(101) face of alpha-cristobalite SiO2 carrying 4.9 hydroxyls per square nanometre as single silanols, C atom (in C10H25HfN2O; bonded to 3 H and N; C-N 1.45 Å) of the adsorbed product of the step O-Hf(NEtMe)3* + tBuOH → O-Hf(NEtMe)2(OtBu)* + HNEtMe (earlier: Hf(NEtMe)4 binds at O-H and loses NEtMe as HNEtMe), coverage 0.61 per nm² by HSE06 ΔSCF on r2SCAN+rVV10 geometries (remark: not checked against measurements; the product may have lower forms) => E_B(C 1s) − E_B(C 1s of C bonded to 3 H and one N in gaseous TEMAH) 0.19 eV